Calculated properties

The band of the O-H stretch of weakly hydrogen-bonded OH bonded to Si (one mode per cell) at the reacting site after the step O-H* + Ir(MeCp)(chd) → O-Ir(chd)* + MeCpH (chd = 1,3-cyclohexadiene) on α-cristobalite SiO2(101) surface with 4.9 single silanol groups per nm² (1.6 nm² cell) was studied in r2SCAN+rVV10 (remark: such values missed their lab check in r2SCAN+rVV10; the product may have lower forms; rough for a hydrogen-bonded group), where its band position with Morse anharmonic correction equals 3602 cm-1.